Simulation summary

Sr$_{3}$(BO$_{3}$)$_{2}$(01$\bar{1}$2) surface (R$\bar{3}$c, No. 167) | r2SCAN meta-GGA | surface energy 0.79 J/m2
Ni$_{7}$RuO$_{16}$ (P$\bar{3}$m1, No. 164) | r²SCAN+U+rVV10 | shear modulus 50 GPa | Young's modulus 125 GPa
Sc3Hf4N8 (C2/m) | r2SCAN meta-GGA | calculated band gap 0.00 eV
InNb$_{3}$O$_{9}$ (Cc, No. 9) | HSE06 hybrid DFT | calculated band gap 3.80 eV
Ag$_{2}$S (Cmcm, No. 63) | an optimally tuned hybrid (PBE-based) | tuned share of exact exchange at short range 20.6 % | spread of the Wannier function that it's tuned on 2.59 Å²
CoNi$_{3}$Si$_{4}$ (Pm, No. 6), dilute Ag impurity | r2SCAN meta-GGA | heat of solution of Ag 1.67 eV | heat of solution of Ag at saturation 1.67 eV | change of volume by one atom of Ag 8.7 Å³
Mn4FeGa (Cmmm) | r2SCAN meta-GGA | largest atomic moment 3.48 μB | magnetisation 0.00 T | size of the spin polarisation at Fermi level 0.00 % | lead of parallel spins over the best other order -118 meV per magnetic atom
Ba3YMg4 (P4/mmm) | r2SCAN meta-GGA | shear modulus 14 GPa | Young's modulus 34 GPa
Dy$_{2}$Rh$_{2}$In (Immm, No. 71) | r2SCAN meta-GGA (remark: 4f moments left out) | magnetic moment 0.00 μB/atom
Sr$_{2}$Co$_{3}$O$_{8}$ (R$\bar{3}$m, No. 166) | r2SCAN meta-GGA | formation energy -1.74 eV/atom
ordered Bi$_{2}$Te$_{1.5}$Se$_{1.5}$ (R3m, No. 160), Ni at an interstitial site ($\mathrm{Ni_{i}}$) | r²SCAN+rVV10, against HSE06's band edges | defect's donor level, below the conduction-band bottom 0.02 eV | defect's deepest level, from the nearer band edge 0.31 eV
Cs$_{4}$ZnO$_{3}$ (P2$_{1}$/c, No. 14) | HSE06 hybrid DFT | calculated least direct gap 3.17 eV
PbIn$_{2}$O$_{5}$ (Cmcm, No. 63) | r2SCAN meta-GGA | density 7.18 g/cm³ | energy above competing phases 43 meV/atom | cohesive energy 4.20 eV/atom
Sc$_{2}$Ti$_{3}$Ge$_{4}$ (Pnma, No. 62) | r2SCAN meta-GGA | formation energy -0.86 eV/atom
Na$_{3}$AgSe$_{2}$ (Ibam, No. 72) | r2SCAN meta-GGA | magnetic moment 0.00 μB/atom
LiInCr$_{4}$S$_{8}$ (F$\bar{4}$3m, No. 216) | HSE06 hybrid DFT | calculated least direct gap 1.84 eV
Ti$_{3}$SnO$_{8}$ (P2, No. 3) | HSE06 hybrid DFT | calculated band gap 4.01 eV
AgHf2N(150) (Cmcm, orthorhombic) | r2SCAN meta-GGA | surface energy 1.72 J/m2
UMoC$_{2}$(103) surface (Pnma, No. 62) | DFT (PBEsol) | work function 3.86 eV
La$_{4}$InSb$_{2}$(100) surface (I$\bar{4}$2d, No. 122) | r²SCAN+rVV10 | surface energy 0.94 J/m2
Gd$_{2}$Re$_{3}$Os (P6$_{3}$/mmc, No. 194) | r2SCAN meta-GGA | bulk modulus 207 GPa
Sr$_{2}$PtGa (R3m, No. 160) | r²SCAN+rVV10 | density 5.49 g/cm³ | energy above competing phases 22 meV/atom | cohesive energy 3.97 eV/atom | states at Fermi level 0.85 per eV per atom
Pb$_{5}$TeO$_{8}$(100) surface (P2$_{1}$/c, No. 14) | r2SCAN meta-GGA | adsorption energy of whole H2 in r2SCAN -0.08 eV
Ba$_{2}$Ag$_{5}$Sn$_{3}$(103) surface (P4mm, No. 99) | r²SCAN+rVV10 | surface energy 0.78 J/m2
La$_{3}$Rh$_{4}$P$_{4}$(001) surface (Immm, No. 71) | r2SCAN meta-GGA | surface energy 1.23 J/m2
Ti$_{3}$CBi(010) surface (Cmcm, No. 63) | r2SCAN meta-GGA | surface energy 1.06 J/m2
InGaS$_{3}$ (P6$_{1}$, No. 169) | r²SCAN+rVV10 | bulk modulus 36 GPa
Sc$_{3}$Ge (P4$_{2}$/n, No. 86) | r²SCAN+rVV10 | calculated band gap 0.00 eV
Ti$_{4}$SiN$_{2}$ (P6$_{3}$/mmc, No. 194), neutral missing N atom (VN), under nitrogen-rich conditions | r2SCAN meta-GGA | formation energy 4.56 eV
β-Sn | HSE06 hybrid DFT | formation energy 0.11 eV/atom [experiment: Sn (grey, Fd-3m): formation enthalpy = -2.1 kJ/mol (298 K)]
MgRh$_{2}$Sb (Fm$\bar{3}$m, No. 225) | r2SCAN meta-GGA | density 9.30 g/cm³ | energy above competing phases 67 meV/atom | cohesive energy 4.33 eV/atom | states at Fermi level 0.54 per eV per atom
Sr3Rh2Sb2 (Pbcm) | r²SCAN+rVV10 | bulk modulus 62 GPa